Calculated properties

compound  case  theory  remark  result
clean amorphous InGaZnO₄ surface  surface Ga atom (bonded to 3 O, and to F of the adsorbate; 1.2 Å below the adsorbate-free surface's top heavy atom) beside intact adsorbed WF6, coverage 0.86 per nm²  r²SCAN ΔSCF on r²SCAN+rVV10 geometries  its lab check passed, but had no case like this; one small patch, and a learned potential made the glass; partly dissociated, with a bond stretched by over 18%; its calibration, in a metal, may not carry over; a bond of the surface opens  binding energy Eb of the gallium 2p3/2 level with respect to the vacuum level of the surface without adsorbates (calibrated to one measured line) 1124.12 eV
GaAs(110) surface with every topmost Ga capped by one OH and every topmost As by one H  -  r²SCAN ΔSCF on r²SCAN+rVV10 geometries  its lab check passed, but had no case like this; the surface is metastable, as it has a lower form; its calibration, in a metal, may not carry over  Ga 2p3/2 core-level binding energy of an interior atom about 5 Å below the surface (relative to vacuum, calibrated against one experimental peak) 1121.82 eV; As 3d5/2 core-level binding energy of an interior atom about 5 Å below the surface (relative to vacuum, calibrated against one experimental peak) 45.80 eV